Compound	Space group	Functional	Remark	Result	lab value
Mo3C2	R-3c	PBEsol	-	E_form -0.14 eV per atom	Mo3C2 (phase not stated): formation enthalpy -64 kJ/mol
SmTlTe2 (0001) surface	No. 166	HSE06, as a correction to r2SCAN+rVV10	4f levels left out	ionization energy (HSE06) 3.48 eV; HSE06 electron affinity 2.57 eV	-